Calculated properties

## amorphous gallium zinc oxide with an atomic Ga:Zn ratio of 1:1, O atom (bonded to 2 Ga and 1 Zn; 3.24 Å from the defect) at interstitial H (charge -1; as a hydroxyl; nearest metals Zn at 2.2 Å, Zn at 2.5 Å, Ga at 2.7 Å, Ga at 2.8 Å and Ga at 3.0 Å)
r2SCAN results
remark: not checked against measurements; a learned potential made the glass; metals trap two of the electrons; without the cell's charged background, about 0.2 eV higher per unit of positive charge; with the core hole its sign may differ
initial-state O 1s binding-energy shift (relative to its element's mean in the defect-free film): 0.14 eV
initial-state O 1s binding-energy shift (relative to the same atom without the defect): 0.00 eV

## amorphous indium gallium oxide with an atomic In:Ga ratio of 1:2, O atom (bonded to 2 In and 2 Ga; to 1 In and 2 Ga without the defect; 2.58 Å from the defect) at an O vacancy holding one H (charge +1; as H on metal; the missing O was bonded to 1 In and 3 Ga; nearest metals Ga at 1.9 Å, Ga at 1.9 Å, Ga at 2.2 Å, In at 2.3 Å and Ga at 3.4 Å)
r2SCAN results
remark: not checked against measurements; a learned potential made the glass; without the cell's charged background, about 0.2 eV higher per unit of positive charge; with the core hole its sign may differ
initial-state O 1s binding-energy shift (relative to its element's mean in the defect-free film): 0.02 eV
initial-state O 1s binding-energy shift (relative to the same atom without the defect): 0.56 eV